When Hf2Nb2C3 in C2/m is calculated with PET-MAD-S 1.6 (machine-learned potential), the atomic volume is 13.3 Å³ per atom.